Crystal & Symmetry & System & Method & Remark & Result \\
\hline
gas-phase reaction HfCp2Cl2 + cyclo[OSiH2OSiH2OSiH2] → Hf(OSiH2OSiH2OSiH2Cl)Cp2Cl & - & second reactant: a molecular model of a siloxane ring of three Si; surface modeled: silica & ωB97M-V//ωB97X-D3(BJ) & not checked against measurements & reaction enthalpy at 298 K -11.1 kJ/mol; Gibbs energy of reaction at 100 °C and 1 bar 47.7 kJ/mol; Gibbs energy of reaction at 200 °C and 1 bar 65.0 kJ/mol; Gibbs energy of reaction at 300 °C and 1 bar 82.3 kJ/mol; Gibbs energy of reaction at 400 °C and 1 bar 99.7 kJ/mol \\
pristine ($\bar{1}$11) facet of m-HfO$_{2}$ & - & recoil ejection of O from the surface, outermost O atom with 2 O-Hf bonds to the surface, 10.97 eV recoil along the outward surface normal, 1.31 nm² cell, 0 K, single trajectory & r²SCAN molecular dynamics & - & magnetic moment within the O's atomic spheres (at 56.59 fs) 1.21 μB; magnetic moment within the O's atomic spheres (at 69.07 fs) 1.24 μB \\
electron-attachment-induced fragmentation of vapor-phase RuBr$_{2}$(CO)$_{4}$ into RuBr(CO)$_{4}$⁻ and neutral Br & - & - & B2GP-PLYP-D3(BJ)//ωB97X-D3(BJ) & not checked against measurements & thermochemical threshold energy at 0 K -0.41 eV \\
isolated Ir atom on a suspended pristine 1H-MoTe$_{2}$ monolayer & - & at the highest point of the minimum-energy path through the sheet & r²SCAN+rVV10 & - & deformation energy of the sheet 2.37 eV \\
gaseous SiH2(OH)2 & - & name: dihydroxysilane & r²SCAN-D4//ωB97X-D3(BJ) & not checked against measurements & vertical ionization energy 11.04 eV; adiabatic ionization energy 10.23 eV \\
cleavage of adsorbed Si$_{2}$H$_{6}$ into 2 surface-bound SiH$_{3}$ fragments on the Si-terminated (210) facet of TiSi (unit cell with b < c < a) & - & - & RPBE//rev-vdW-DF2 & - & energy of the transition state relative to the gas-phase reactant -0.32 eV \\
Hf$_{0.5}$Zr$_{0.5}$O$_{2}$(001) thin-film capacitor (polar Pca2_1 phase) with TaN(001) electrodes at zero bias (short circuit) & - & 8 cation planes thick, ordered alloy, rock-salt TaN strained to fit the film, abrupt single-domain model, polarization counted from cubic fluorite, planes counted from the interface that the polarization points away from & r²SCAN+rVV10 & not checked against measurements; the electrode is strained by up to 6.9% & mean cation Bader charge in cation plane 7 2.66 e; mean cation Bader charge in cation plane 8 2.44 e \\
clean Ir(111) & - & O atom (bonded to C, and to Ir of the surface) of intact adsorbed COS, 0.98 nm⁻² coverage & PBEsol ΔSCF on r²SCAN+rVV10 geometries & not checked against measurements; at best metastable, as a reacted form is lower & core-level O 1s binding-energy shift (relative to O bonded to C in gaseous COS, after adding the adsorbate-free surface's work function) -3.28 eV \\
a-SiO$_{2}$ with an OH site density of 4.1 sites/nm² & - & reaction O-H* + InMe3 → O-InMe2* + CH4 (InMe3 = trimethylindium) at a full inhibitor layer of (dimethylamino)trimethylsilane (bound by SiMe3(NMe2) + H* → SiC3H9* + C2H7N; 2.8 per nm²), less one molecule per cell,, at a gas pressure of 10 Pa, in a 1.45 nm² simulation cell & transition-state theory on ωB97M-V//r²SCAN+rVV10 & not checked against measurements; one patch of a glass that a learned potential made; the slab has a lower form; with estimated vibrations & Arrhenius activation energy of the reaction from the adsorbed state (250 °C) 0.80 eV; log10 of the rate constant of the reaction from the adsorbed state in s⁻¹ (250 °C) 5.4; log10 of the reverse rate constant in s⁻¹ (250 °C) -7.0; Arrhenius activation energy of desorption of the gaseous product (250 °C) 0.12 eV; log10 of the rate constant of desorption of the gaseous product in s⁻¹ (250 °C) 12.0; log10 of the reaction probability per collision (250 °C) -6.8 \\
4H-SiC & - & Bi$_{Si}$ center, polytype 4H, site Si_h, q = +1, N$_{def}$ = 1E20 cm^-3, carrier scattering excluded, direction-averaged & HSE06 (partly with r²SCAN force constants) + T-matrix and Boltzmann transport & the same calculation in r2SCAN missed its lab check on dopants that give free carriers; the defect's scattering is probably a little low; from a small supercell, whose images affect the defect strongly & lattice thermal conductivity at 300 K (with only the defect's force-constant change) 348 W/(m K) \\
electron-attachment-induced cleavage of vapor-phase IrI4 into neutral IrI3 and the atomic iodine anion & - & - & B2GP-PLYP-D3(BJ)//ωB97X-D3(BJ) & not checked against measurements; a ground state's spin is unsure & thermochemical threshold energy at 0 K -0.79 eV \\
amorphous Si3N4 with 4.3 NH2 and 4.3 NH per nm² & - & reaction [C2H2N3]* + Ru(tmm)(CO)3 → [C2H2N3]Ru(tmm)(CO)2* + CO (Ru(tmm)(CO)3 = tricarbonyl(trimethylenemethane)ruthenium) at a full inhibitor layer of 1,2,4-triazole (bound by triazole + NH2* → C2H2N3* + NH3; 3.4 per nm²), less one molecule per cell,, 1.16 nm² cell & ωB97M-V//r²SCAN+rVV10 & not checked against measurements; its edge-sharing tetrahedra may be unusually reactive; one patch of a glass that a learned potential made; the slab has a lower form & reaction energy (from the separated reactants to the adsorbed products) -0.11 eV \\
N vacancy with added F near the interface of Al2O3 on GaN(0001) & - & interface 1 (Al$_{2}$O$_{3}$ on Ga-polar GaN(0001)), 1.5 Å into the GaN & r²SCAN & one site in one model; the defect moves or rebonds away from this site; includes a wider rearrangement of the stack; not checked against measurements & binding energy (positive if bound) relative to interstitial F 5.1 Å into the GaN (Fermi level at the VBM of GaN) 3.47 eV; binding energy (positive if bound) relative to interstitial F 5.1 Å into the GaN (Fermi level at mid-gap of GaN) 3.20 eV; binding energy (positive if bound) relative to interstitial F 5.1 Å into the GaN (Fermi level at the CBM of GaN) 2.32 eV \\
gas-phase reaction V(O)Et3 → V(O)Et2 + Et & - & - & r²SCAN-D4//PBE0-D3(BJ) & - & bond dissociation enthalpy at 298 K 200.4 kJ/mol \\
the reaction AlH(CH3)2Br* + ScBr2* → AlH(CH3)Br* + Sc(CH3)Br2* on Al/Sc-terminated Al3Sc(111) & - & - & harmonic transition-state theory on rev-vdW-DF2 & this method missed its lab check on barriers; the saddle is only one stage's, and another may be higher; DFT didn't follow the whole path & log10 of the forward rate constant in s⁻¹ (200 °C, per site at unit coverages) 5.4; log10 of the forward rate constant in s⁻¹ (300 °C, per site at unit coverages) 6.6; log10 of the forward rate constant in s⁻¹ (400 °C, per site at unit coverages) 7.5; log10 of the backward rate constant in s⁻¹ (300 °C, per site at unit coverages) 5.2 \\
the gas-phase dissociation RuOCl2⁻ → RuCl2 + O⁻ & - & - & ωB97M-V//ωB97X-D3(BJ) & not checked against measurements; unsure, as CCSD(T) disagrees & dissociation energy at 0 K 5.68 eV \\
the gas-phase dissociation MoF(OH)⁻ → Mo(OH) + F⁻ & - & - & ωB97M-V//ωB97X-D3(BJ) & not checked against measurements; a ground state's spin is unsure & dissociation energy at 0 K 2.95 eV \\
electron-attachment-induced fragmentation of vapor-phase WH$_{2}$Cl into WHCl⁻ and neutral H & - & - & B2GP-PLYP-D3(BJ)//ωB97X-D3(BJ) & not checked against measurements & thermochemical threshold energy at 0 K 1.60 eV \\
ionizing electron–SeCl(NCO) collision producing SeCl + NCO⁺ + 2e in the gas phase & - & - & B2GP-PLYP-D3(BJ)//ωB97X-D3(BJ) & not checked against measurements & thermochemical threshold energy at 0 K 14.26 eV \\
α-PbO2-type TiO2 with 2 Zn for Ti and 2 O vacancies in 8 formula units & - & lowest arrangement found, stress-free & HSE06 on r²SCAN+rVV10 geometries & the same calculation in r2SCAN+rVV10 missed its lab check; the rutile cell is probably only metastable; the α-PbO2-type cell is probably only metastable; the α-PbO2-type cell is partly reconstructed; these methods wrongly put other TiO2 phases below rutile; the α-PbO2-type cell's phonons weren't tested & energy relative to the rutile phase -121.7 meV per formula unit \\
amorphous form of InGaZnO$_{4}$ & - & O atom (neighbours Zn at 1.86 Å (which has 3 O), In at 2.04 Å (5 O), In at 2.10 Å (5 O); 3.3 Å from the defect) at an O vacancy (charge +2; the missing O was bonded to 2 In and 1 Ga; nearest metals In at 2.3 Å, Ga at 2.9 Å, In at 3.0 Å, Ga at 3.7 Å and Ga at 3.8 Å), broadening = 1 eV, energy calibrated to expt. ZnO peak & r²SCAN with half a core hole & such values missed their lab check; a learned potential made the glass & onset of the O K-edge absorption (where the cross-section reaches 0.25 Mb) 531.07 eV; centroid of the O K-edge absorption (over 528 to 548 eV) 538.42 eV; peak energy of the O K-edge absorption (1st of 4 peaks) 532.5 eV; peak energy of the O K-edge absorption (2nd of 4 peaks) 535.3 eV; peak energy of the O K-edge absorption (3rd of 4 peaks) 539.0 eV; peak energy of the O K-edge absorption (4th of 4 peaks) 543.8 eV \\
one Bi atom on unsupported monolayer h-BN with a four-atom pore (one N and its three neighbours missing) & - & - & RPBE on r²SCAN+rVV10 geometries & the same calculation in r2SCAN+rVV10 missed its lab check & binding energy (at its deepest site, against the free atom, positive if bound) 4.37 eV; energy relative to the free atom (at the transition state for passing through) -4.07 eV; energy relative to an adatom on the pristine sheet (at its deepest site) -4.48 eV; energy relative to an adatom on the pristine sheet (at the transition state for passing through) -4.19 eV \\
*CHNH → *HCN + *H on RuAl(100) (Al-terminated) & - & - & harmonic transition-state theory on optB88-vdW//rev-vdW-DF2 & the same calculation in rev-vdW-DF2 missed its lab check on barriers; a much lower path may exist & log10 of the forward rate constant in s⁻¹ (200 °C) -4.3; log10 of the forward rate constant in s⁻¹ (300 °C) -1.2; log10 of the forward rate constant in s⁻¹ (400 °C) 1.0; log10 of the backward rate constant in s⁻¹ (300 °C, per site at unit coverages) 1.0 \\
amorphous Ga2O3 & - & O atom (neighbours Ga at 1.88 Å (which has 5 O), Ga at 1.91 Å (3 O), Ga at 2.02 Å (5 O); 2.14 Å from the defect) at an O vacancy (charge +1; the missing O was bonded to 3 Ga; nearest metals Ga at 1.7 Å, Ga at 2.1 Å, Ga at 2.4 Å, Ga at 2.6 Å and Ga at 3.3 Å) & r²SCAN & a learned potential made the glass; this form is never the stable one in HSE06 & net s spin on the atom (in its PAW sphere) 0.006 electrons; net p spin on the atom (in its PAW sphere) 0.064 electrons \\
ionizing electron–TiF$_{3}$(NH$_{2}$) collision producing TiF$_{3}$ + NH$_{2}$⁺ + 2e in the gas phase & - & - & CCSD(T)//ωB97X-D3(BJ) & not checked against measurements & thermochemical threshold energy at 0 K 14.74 eV \\
gaseous Si(CH2SiMe3)(OMe)3 & - & name: trimethoxy(trimethylsilylmethyl)silane & ωB97M-V without VV10//ωB97X-D3(BJ) & - & dipole moment 1.12 D \\
CCHCHC* on O-precovered Ru(0001), 9.8 O nm⁻² & - & lateral cell area: 1.02 nm² & r²SCAN+rVV10//rev-vdW-DF2 & the same calculation in rev-vdW-DF2 missed its lab check on clean surfaces & formation energy (against CH4(g) and H2(g)) 5.45 eV; change in adsorption energy from the clean surface (positive if weaker) 1.64 eV \\
Al & No. 225 & F_Al–N_i pair (with F off-center), 2.69 Å pair in a 108-site cell, first shells of 3 Al for F and 4 Al for N, 1 host atom common to both & r²SCAN & not checked against measurements; may include binding to the vacancy beside F; the interaction reaches far, so further shells and periodic images may matter & binding energy (positive if they attract) 0.383 eV \\
formation of [WOF$_{3}$(OH)(H$_{2}$O)] and H$_{2}$O from [WO$_{2}$F$_{2}$(H$_{2}$O)$_{2}$] and HF in aqueous solution & - & - & r²SCAN-D4/SMD//B3LYP-D4 with no outer waters & not checked against measurements, and ωB97M-V/SMD's mean absolute error on binding constants is 8.1 log units & log10 of the equilibrium constant at 25 °C 4.6 \\
tetragonal (P42/nmc) HfO$_{2}$ co-doped with Gd on 12.5% and Ce on 6.25% of the cation sites, with compensating vacancies on 3.12% of the O sites & - & fully relaxed, single Hf$_{26}$Gd$_{4}$Ce$_{2}$O$_{62}$ SQS & r²SCAN+rVV10 & the tetragonal cell is distorted, and is tetragonal only on average & density 9.925 g/cm³; effective polar phonon frequency 253 cm-1 \\
clean W(110) & - & Ru atom (bonded to 7 C, and to W of the surface) of intact adsorbed tricarbonyl(2,3-dimethylbutadiene)ruthenium, 0.88 nm⁻² coverage & r²SCAN on r²SCAN+rVV10 geometries & at best metastable, as a reacted form is lower & Bader charge of Ru (ground state) 0.61 e; Bader charge of Ru (with the core hole, counting its charge) 0.22 e; adsorbate's gain of Bader electrons with the core hole (which overstates the charge transfer) 0.95 \\
GaCl$_{3}$ adsorbate on a hydroxylated TiO$_{2}$(001) anatase surface with a terminal OH coverage of 4.7 per nm² & - & molecularly adsorbed at 0.78 per nm² & r²SCAN+rVV10 & the real surface's reconstruction is left out & net Bader charge on the adsorbate -0.06 e; vacuum level shift on adsorption 0.62 eV \\